DFT results

| Formula | Symmetry | Functional | Calculated smallest direct bandgap minus fundamental bandgap of an isolated layer [eV] | Isolated-layer ionization energy IE (work function if metallic) [eV] | Work function difference ΔΦ between the two faces of a free-standing layer [eV] | Calculated band gap increase from bulk to freestanding monolayer [eV] | Isolated-layer net areal moment density m/A [μB per nm²] |
|---|---|---|---|---|---|---|---|
| TaS2 | #40 | r2SCAN+rVV10 | 0.03 | 6.09 | 0.00 | 0.03 | 0.8 |